## MgO, As replacing O (As_O)
DD-RSH-CAM results
remark: the carriers may be the host's own; a charge may not be stable; a further charge may be stable; this method missed its lab check
highest stable charge: 7 e

## ZnF2(110) plus one ZnF2 unit, reaction Zn(PMe3)* + 2 F* → ZnF2(PMe3)(g) at the added Zn atom (originally bonded to 5 F), 1.65 nm² surface cell
HSE06-D3(BJ)//r2SCAN+rVV10 results
remark: not checked against measurements; a state may be metastable
desorption energy of the etch product: 3.07 eV